wurtzite GaN (space group P63mc), Ir on Ga's site, charge -1, spin 3/2, about C3v symmetry, nucleus: Ga with 4 N at 1.95 Å, 5.25 Å from the atom with the most spin by r2SCAN on HSE06 geometries (remark: the isotropic part lacks core polarization; in a test radical the isotropic part was over 25% off the all-electron value) -> isotropic hyperfine parameter a(⁶⁹Ga) 8.48 MHz, Ga-69 dipolar hyperfine constant A_dip (A∥ = A_iso + 2A_dip) 0.48 MHz